{"compound": "GeSi10Sn", "space_group": "#25", "system": "Pb substituting for Si (site 8 of 10), on 1 of 20 sublattice sites", "method": "r2SCAN", "substitutional energy [eV]": 1.09}
{"compound": "cubic BaNbO3", "system": "Na substituting for Nb, on 1 of 8 sublattice sites", "method": "PBEsol", "remark": "doubtful", "substitutional energy [eV]": 1.06}
{"compound": "H3Sn2PCO3Cl2", "space_group": "#2", "system": "N substituting for C, on 1 of 4 sublattice sites", "method": "vdW-DF", "remark": "doubtful: it includes the strain energy of another functional's geometry", "substitutional energy [eV]": 1.04}
{"compound": "α-tungsten monocarbide", "system": "Mn substituting for W, on 1 of 18 sublattice sites", "method": "PBEsol", "substitutional energy [eV]": 1.06}
{"compound": "lithium zinc orthophosphate", "space_group": "#82", "system": "As substituting for P, on 1 of 5 sublattice sites", "method": "LDA", "remark": "doubtful: it includes the strain energy of another functional's geometry", "substitutional energy [eV]": 4.64}
{"compound": "Br2ClRb", "space_group": "#2", "system": "F substituting for Cl, on 1 of 6 sublattice sites", "method": "HSE06", "substitutional energy [eV]": -1.29}
{"compound": "Al3N4Sc", "space_group": "#156", "system": "Si substituting for Al (site 4 of 6), on 1 of 18 sublattice sites", "method": "r2SCAN", "substitutional energy [eV]": 2.12}
{"compound": "MgSrZn", "space_group": "#187", "system": "Cu substituting for Zn, on 1 of 12 sublattice sites", "method": "PBEsol", "remark": "doubtful", "substitutional energy [eV]": 0.33}
{"compound": "GeSc2Te", "space_group": "#166", "system": "Sb substituting for Te, on 1 of 7 sublattice sites", "method": "r2SCAN+D3(BJ)", "substitutional energy [eV]": 1.19}
{"compound": "iridium", "space_group": "#139", "system": "substitutional Sc atom, on 1 of 36 sublattice sites", "method": "r2SCAN-L", "remark": "doubtful: it includes the strain energy of another functional's geometry", "substitutional energy [eV]": -2.42}
{"compound": "C2Ge7Si7", "space_group": "#1", "system": "B substituting for C (next to 4 Si), on 1 of 4 sublattice sites", "method": "SevenNet-0 (machine-learned potential)", "substitutional energy [eV]": -1.03}
{"compound": "Al2As6Ga5P", "space_group": "#119", "system": "Sb substituting for As (site 2 of 3), on 1 of 12 sublattice sites", "method": "r2SCAN+D3(BJ)", "substitutional energy [eV]": 0.73}